1. tetragonal BaLa₂Au in P4mm, No. 99: PBEsol elastic Debye temperature 146.3 K
2. cubic ordered In₀.₂₅Al₀.₇₅As in P4̄3m, No. 215, -0.8% strain applied along the [001] axis: GFN1-xTB (tight binding) volume 22.6 Å³/atom